| Formula | Functional | Remark | Result |
|---|---|---|---|
| non-crystalline Mg0.6Si0.4Ox | HSE06 | a learned potential made the glass | calculated gap with tail states 5.22 eV |
| amorphous In0.52Ga0.39Al0.09O1.5 | r2SCAN | a learned potential made the glass | static relative permittivity 14.0 |
| amorphous Si0.57Al0.26Sr0.17O1.7 | r2SCAN | a learned potential made the glass | form. energy -3.061 eV/atom |
| amorphous Ge45Se39Te16 | r2SCAN | a learned potential made the glass | static relative permittivity 21.8 |
| amorphous Si0.52Na0.31Al0.17O1.45 | r2SCAN with HSE06's shift | a learned potential made the glass | calculated optical band gap (Tauc) 5.97 eV; real part of the refractive index at 633 nm 1.490 |
| amorphous Ga0.7Si0.3O1.65 | r2SCAN with HSE06's shift | a learned potential made the glass | real part of the refractive index at 633 nm 1.725 |
| amorphous Co36Fe39Mo9Zr16 | r2SCAN | a learned potential made the glass | ρ 8.104 g/cc; average coordination number 12.5; mean nearest-neighbour bond distance 2.686 angstrom; energy of formation from the elements 0.0689 eV/atom |
| amorphous Si0.8B0.2OxNy (N/(N+O) = 0.34) | r2SCAN with HSE06's shift | a learned potential made the glass | calculated optical band gap (Tauc) 5.10 eV; real part of the refractive index at 633 nm 1.614 |
| amorphous B22C8Co56Ga14 | r2SCAN | a learned potential made the glass | ρ 7.903 g/cc; average coordination number 11.2; mean nearest-neighbour bond distance 2.366 angstrom; energy of formation from the elements 0.0606 eV/atom |
| amorphous Sn0.61Ga0.32Zn0.07O1.77 | r2SCAN+rVV10 | a learned potential made the glass | ρ 6.213 g/cc; Young modulus 132 GPa; average number of nearest neighbors per cation 5.52; mean nearest-neighbour bond distance 2.021 angstrom; energy of formation from the elements -1.81 eV/atom |
| amorphous Al80Zr20 oxide | r2SCAN | a learned potential made the glass | static relative permittivity 12.1 |
| amorphous As26Ge34Se40 | r2SCAN+rVV10 | a learned potential made the glass | ρ 4.670 g/cc; Young modulus 26.8 GPa; average coordination number 2.95; mean nearest-neighbour bond distance 2.450 angstrom; energy of formation from the elements -0.0742 eV/atom |
| amorphous Al0.58Si0.35Ba0.07O1.64 | r2SCAN+rVV10 | a learned potential made the glass | ρ 2.987 g/cc; Young modulus 93.3 GPa; average number of nearest neighbors per cation 4.49; mean nearest-neighbour bond distance 1.872 angstrom; energy of formation from the elements -3.12 eV/atom |
| amorphous Si0.57Al0.43OxNy (N/(N+O) = 0.52) | r2SCAN+rVV10 | a learned potential made the glass | ρ 2.985 g/cc; Young modulus 187 GPa; average number of nearest neighbors per cation 4.15; mean nearest-neighbour bond distance 1.766 angstrom; energy of formation from the elements -2.03 eV/atom |
| amorphous Si57C36H7 at 2.591 g/cm³ | r2SCAN with HSE06's shift | a learned potential made the glass; this method failed a lab check: refractive index | real part of the refractive index at 633 nm 3.026 |
| amorphous Ge40Se39Te21 | r2SCAN with HSE06's shift | a learned potential made the glass; this method failed a lab check: Tauc gap, between like materials | calculated optical band gap (Tauc) 0.873 eV |
| amorphous Sn78Zn22 oxide | r2SCAN | a learned potential made the glass | static relative permittivity 14.1 |
| amorphous Sn64In31Ga5 oxide | r2SCAN | a learned potential made the glass | static relative permittivity 14.2 |
| amorphous Ge28Sb17Te55 | r2SCAN+D3 | a learned potential made the glass | form. energy 0.0198 eV/atom |
| amorphous As41S18.9Te40.1 | r2SCAN+D3 | a learned potential made the glass | form. energy 0.0631 eV/atom |
| amorphous B67H33 at 1.620 g/cm³ | r2SCAN+rVV10 | a learned potential made the glass | Young modulus 102 GPa; average coordination number 6.03; mean nearest-neighbour bond distance 1.785 angstrom; energy of formation from the elements 0.0672 eV/atom; pressure P 1.4 GPa |
| amorphous As14Se73Te13 | r2SCAN+rVV10 | a learned potential made the glass | ρ 4.483 g/cc; Young modulus 13.8 GPa; average coordination number 2.17; mean nearest-neighbour bond distance 2.446 angstrom; energy of formation from the elements 0.0596 eV/atom |
| amorphous Ge39Sb6Si11Te44 | r2SCAN with HSE06's shift | a learned potential made the glass | real part of the refractive index at 1550 nm 4.410 |
| amorphous AlOxNy (N/(N+O) = 0.5) | r2SCAN | a learned potential made the glass | static relative permittivity 9.54 |
| amorphous Si87Y13 oxynitride with 54% N | r2SCAN+rVV10 | a learned potential made the glass | ρ 3.191 g/cc; Young modulus 165 GPa; average number of nearest neighbors per cation 4.31; mean nearest-neighbour bond distance 1.825 angstrom; energy of formation from the elements -1.99 eV/atom |
| amorphous As19Ge38Se43 | r2SCAN with HSE06's shift | a learned potential made the glass; this method failed a lab check: Tauc gap, between like materials | calculated optical band gap (Tauc) 0.960 eV |
| amorphous In0.45Ga0.36Sn0.19O1.595 | r2SCAN with HSE06's shift | a learned potential made the glass | real part of the refractive index at 633 nm 2.043 |
| amorphous Bi0.55Pb0.45O1.275 | r2SCAN+rVV10 | a learned potential made the glass | ρ 8.231 g/cc; Young modulus 30.4 GPa; average number of nearest neighbors per cation 4.37; mean nearest-neighbour bond distance 2.275 angstrom; energy of formation from the elements -1.22 eV/atom |
| amorphous As24Ga12Ge11.5Se52.5 | a learned potential | - | ρ 4.426 g/cc; atom density 35.00 atoms/nm³; average coordination number 2.819 |
| amorphous Ge27S73 | r2SCAN+rVV10 | a learned potential made the glass | ρ 2.474 g/cc; Young modulus 11.0 GPa; average coordination number 2.54; mean nearest-neighbour bond distance 2.209 angstrom; energy of formation from the elements -0.225 eV/atom |
| amorphous Hf71Ta29 oxide | r2SCAN | a learned potential made the glass | static relative permittivity 19.0 |
| amorphous N32Ni62P6 | r2SCAN | a learned potential made the glass | ρ 6.608 g/cc; average coordination number 8.40; mean nearest-neighbour bond distance 2.302 angstrom; energy of formation from the elements 0.132 eV/atom |